| Compound | Space group | Method | Formation energy from the elements [eV atom⁻¹] |
|---|---|---|---|
| Ti3MoSi8 | #21 | r²SCAN | -0.5 |
| Mn3CrO8 | #10 | r2SCAN+U | -1.8 |